rutile O2Sn, Ni-for-Sn substitution (NiSn), charge +1, spin 1/2, about C2v symmetry, nucleus: Sn with 6 O at 2.06 to 2.09 Å, 4.89 Å from the atom with the most spin, mean of 4 alike by HSE06 hybrid DFT (remark: the isotropic part lacks core polarization) => principal ¹¹⁹Sn hyperfine coupling constant of smallest magnitude 8.81 MHz, A(¹¹⁹Sn) principal value (middle in magnitude) 10.3 MHz, A(¹¹⁹Sn) principal value (largest in magnitude) 10.4 MHz
wurtzite GaN in P63mc, Ca on Ga's site next to Sn on Ga's site, charge +1, spin 1/2, about C1 symmetry, nucleus: Sn with 4 N at 2.00 to 2.05 Å, part of the defect, 4.9 Å from the atom with the most spin by HSE06 hybrid DFT (remark: rough, as it's sensitive to the k-mesh; the isotropic part lacks core polarization) => principal ¹¹⁹Sn hyperfine coupling constant of smallest magnitude 0.52 MHz, A(¹¹⁹Sn) principal value (middle in magnitude) 1.15 MHz, A(¹¹⁹Sn) principal value (largest in magnitude) 1.18 MHz